DFT results

c-Si, carbon-gold pair (C_i–Au_Si), charge -2, spin 1/2, about Cs symmetry, nucleus: Si with 1 C at 1.82 Å, 3 Si at 2.34 to 2.49 Å and 1 Au at 2.52 Å, 1.82 Å from the atom with the most spin / r²SCAN on HSE06 geometries (remark: another electronic state than HSE06's; the isotropic part lacks core polarization) / Fermi-contact hyperfine coupling a for silicon-29 14.7 MHz / ²⁹Si anisotropic hyperfine parameter b (with A∥ = a + 2b) -0.45 MHz